Calculated properties

Task: estimate the GLLB-SC result for PbCdGeSe4 in I-4.
Answer: harmonic average of the effective mass of holes over crystal directions 0.738 m_0

Task: estimate the DFT (r2SCAN) result for CsMnSnF7 in Cmcm.
Answer: magnetization M 0.00 μB/atom

Task: estimate the PET-OMAD-S (machine-learned potential) result for In3GaPAs3 in Pmm2.
Answer: V/N 26.0 Å3/atom

Task: estimate the PET-OMAD-S (machine-learned potential) result for InGaAl2P4 in #160 (-2% equibiaxial strain in (0001)).
Answer: V/N 20.9 Å3/atom